Computed values

Formula, System, Method, Remark, "Scavenging energy to move this site's O into the electrode (negative if favourable) (on an inner site of the electrode's N, which is pushed towards the interface or into it) [eV]"
an O vacancy in a stack of amorphous Al2O3 between TiN(001) electrodes, "5.3 Å from the electrode's outer plane at interface 2, in the amorphous Al2O3, at a site bonded to 3 Al, 8.6×10¹³ per cm²", HSE06, one site in one model; not checked against measurements, 5.52